gaseous VCl3(NHMe) by PBE0-D3(BJ) -> dipole moment 3.79 D, energy of the highest-lying occupied molecular orbital -7.53 eV, calculated HOMO–LUMO gap 3.83 eV, zero-point vibrational correction 152.3 kJ/mol, standard molar entropy at 298 K 414 J/(mol K), harmonic frequency of the strongest IR band 526 cm^-1